Calculated properties

compound & symmetry & functional & average volume per atom [Å3/atom] \\
\hline
ScIn$_2$GaBr$_6$ & Fm$\bar{3}$m, No. 225 & r2SCAN meta-GGA & 34 \\